DFT results

Calculations on RbCmSe2 (space group #166) with r²SCAN+rVV10 yield a ΔE_hull of 0.0 meV atom⁻¹, an energy of cohesion of 4.53 eV atom⁻¹, a theoretical density of 6.48 g/cm3, a net magnetic moment of 0.00 μB per formula unit and a spin-orbit-corrected formation energy per atom of -1.917 eV atom⁻¹. Calculations on UCoGe (space group #194) with r²SCAN yield a DOS at EF of 0.47 per eV per atom. With r²SCAN+rVV10, we obtain for K2ReS4 (space group #11) a N(EF) with SOC of 0.41 per eV per atom. Calculations on ZnBeS2 (space group Cm) with r²SCAN yield a stiffness coefficient c46 of 12.1 GPa. With r²SCAN+rVV10, we obtain for C34H24N6O10Zn2 (space group #2) a me* at 18° from b of 7.4 m0, a me* (25° from [10−1]) of 9.2 m0 and a me* (10° from [1−11]) of 20 m0. Calculations on Tl4H4Te2O10·10H2O (space group #2) with r²SCAN+rVV10 yield an atomic volume of 10.2 Å3/atom. Calculations on Rb3NpTi2O8 (space group #164) with r²SCAN yield an atomic volume of 18.0 Å3/atom. Calculations on KNaHfO3 (space group C2/c) with r²SCAN yield a c-axis hole effective mass of 2.6 m0, a hole effective mass perpendicular to the bc plane of 4.5 m0 and an effective hole mass parallel to b of 12 m0. Calculations on Ca4P2Te (space group #122) with r²SCAN+rVV10 yield a bulk modulus K of 48 GPa. With r²SCAN+U, we obtain for Sr3NbV2O9 (space group #3) a stiffness coefficient c46 of 3.8 GPa. Experimentally, Gd3Al5O12 (Ia-3d) has an optical gap of 5.87 eV (garnet, UV/vis absorption). Calculations on gadolinium aluminum garnet (Gd3Al5O12) with HSE06 yield a computed minimum vertical gap between the valence and conduction bands of 5.99 eV. With r²SCAN, we obtain for YMg5Pd6 (space group #10) a G of 23.8 GPa, a Young's modulus E of 66.1 GPa, a ν of 0.39, a theoretical density of 7.00 g/cm3, a bulk modulus of 99.2 GPa and an elastic anisotropy (universal index) of 6.3. With r²SCAN, we obtain for BaSc2S3 (space group #164) an occupation n_5p per Ba atom of 6.0, a centroid of the occupied Ba 5p PDOS (EF = 0) of -14.38 eV, an occupation n_3d per Sc atom of 1.9, an occupation n_3p per S atom of 5.0 and a centroid of the occupied S 3p PDOS (EF = 0) of -4.87 eV. With r²SCAN+rVV10, we obtain for CsRbY2S4 (space group #187) an average electron effective mass of 0.55 m0. Calculations on MnB4O7 (space group Cmcm) with r²SCAN+U yield a splitting between the top valence band and the next same-spin band of 0.05 eV. Calculations on BaMgInGe2 (space group #119) with r²SCAN yield an ε2^inter(0.5 eV) of 29, an ε2^inter(0.75 eV) of 14, an ε2^inter(1 eV) of 13, an ε2^inter(1.25 eV) of 13, an ε2^inter(1.5 eV) of 14 and an ε2^inter(2 eV) of 19. With r²SCAN, we obtain for Lu5Sn3O (space group #140) a net spin moment μS from a spin-orbit calculation of 1.00 μB per formula unit. With r²SCAN, we obtain for Sr2MgIn3Ga4 (space group P-4m2) an average QTAIM charge of Sr of 1.39 e, an average QTAIM charge of Mg of 1.44 e, an average QTAIM charge of In of -0.35 e and an average QTAIM charge of Ga of -0.79 e. With r²SCAN+rVV10, we obtain for CaAgBi2 (space group #123) a principal EFG component Vzz at the Ca site of -0.37 ×10²¹ V/m², a quadrupole asymmetry parameter for calcium of 0.00, an abs(CQ) for Ca of 0.368 MHz, a highest ν_NQR(Ca) of 0.079 MHz, a principal EFG component Vzz at the Ag site of -1.04 ×10²¹ V/m² and a quadrupole asymmetry parameter for silver of 0.00. Calculations on SrRu2O6 (space group #162) with r²SCAN shifted to the HSE06 gap yield a static refractive index n(0) of 2.52, a clamped-ion dielectric permittivity ε(∞) of 6.35, a refractive index at a wavelength of 589 nm of 2.90, a long-wavelength birefringence of 0.470, a Δn(589 nm) of 0.716 and an optical absorption edge at 1 μm⁻¹ (direct transitions only) of 2.48 eV. Calculations on C10H6Br2O2S3 (space group #2) with r²SCAN+rVV10 yield an occupation n_3p per S atom of 3.0, a band center ε_3p − E_VBM of occupied S states of -4.49 eV, an occupation n_4p per Br atom of 4.9 and a band center ε_4p − E_VBM of occupied Br states of -3.01 eV. With r²SCAN+U+rVV10, we obtain for Cu2TiF8 (space group #12) a principal EFG component Vzz at the Cu site of -20.3 ×10²¹ V/m², a quadrupole asymmetry parameter for copper of 1, an abs(CQ) for Cu of 108 MHz, a highest ν_NQR(Cu) of 62.4 MHz, a principal EFG component Vzz at the Ti site of -2.97 ×10²¹ V/m² and a quadrupole asymmetry parameter for titanium of 0.18. Calculations on Pd3TlH (space group #221) with r²SCAN yield an occupation n_1s per H atom of 1.1 and a centroid of the occupied H 1s PDOS (EF = 0) of -7.00 eV. With r²SCAN shifted to the HSE06 gap, we obtain for EuPdF6 (space group #148) a computed optical absorption onset relative to Eg of 0.06 eV, an optical absorption edge at 10 μm⁻¹ (direct transitions only) of 2.34 eV, a linear absorption coefficient (direct transitions, 589 nm) of 0.00 per μm and an ideal solar cell efficiency η (thickness L = 0.5 μm, direct absorption) of 15.2 %.